According to GGA-PBEsol, PaBeGe (protactinium beryllium germanide) (No. 194) has an enthalpy of formation of -0.43 eV per atom.